compound & symmetry & system & theory & remark & result \\
\hline
cubic Zr2C & Fd-3m & (001) surface, 9.3 Å film & r2SCAN+SOC & - & work function 3.50 eV \\
Mo$_3$B$_2$ & P4/mbm & Nb on the Mo site (12-fold site), 1 out of 18 & r2SCAN+rVV10 & - & substitution energy -0.31 eV \\
MgIn$_{12}$Sn$_3$ & P4/mmm & neutral Sn antisite on the In site (site 4 of 5), relative to the pure elements, supercell of 32 atoms & HSE06 & doubtful: it includes the strain energy of another functional's geometry & E$_{form}$ 0.15 eV \\
Cs5AuAs2 & R-3m & Zn substituting for Au, 1 in 4 & PET-OMat-S (machine-learned potential) & - & substitution energy 0.77 eV \\
SnGe$_2$C$_3$Si$_2$ & P1 & - & r²SCAN & - & θ$_D$ from the mean sound velocity 627.8 K \\
Li$_3$AgCu$_2$P$_2$S$_8$ & C2 & - & r²SCAN & - & volume per atom 19.0 Å³ per atom \\
TiIrGe & Pnma & - & r2SCAN+rVV10 & - & density of states N(E) averaged over approximately E$_F$ ± 0.4 eV 0.635 states/eV per atom \\
WRh$_8$ (110) surface & I4/mmm & 11.4 Å thick layer & r2SCAN+D3(BJ) & - & work function 4.80 eV \\
WMo$_2$SSe$_5$ & Cm & nanosheet, 2-layer slab & TASK & doubtful & IP 5.46 eV \\
NiZrF$_6$ & R-3 & - & HSE06 & - & calculated maximum bandgap in the neighbourhood of the Fermi energy 6.267 eV; calculated electronic gap between occupied and empty levels 6.267 eV; maximum spin magnetic moment on a single atom 1.809 μB \\
MoWO$_6$ & P-1 & - & vdW-DF-C09 & doubtful & harmonic average of the effective mass of holes over crystal directions 1.690 m_0 \\
Co$_2$Ag (10-10) surface & P-3m1 & 6.8 Å thick layer & SevenNet-0 (machine-learned potential) & - & surface formation energy 1.19 J/m^2 \\
Ta$_4$InC$_2$As & P-6m2 & - & HSE12s & - & density of states N(E) averaged over approximately E$_F$ ± 0.4 eV 0.324 states/eV per atom \\
KCuTe & - & (11-20) slab, slab thickness of about 11 Å, indexed in the ordered cell, K atoms nearest the surface replaced with Rb & HISS & - & IP 4.42 eV \\
PtPd9Sn2 & P4/mmm & Pb substituting for Sn, 1 in 8 & MS1 & - & density of states N(E) averaged over approximately E$_F$ ± 0.4 eV 0.917 states/eV per atom \\
La$_2$PtSn$_2$ (010) surface & C2/m & 4.6 Å thick layer & r2SCAN+rVV10 & doubtful: it includes the strain energy of another functional's geometry & surface formation energy 1.23 J/m^2 \\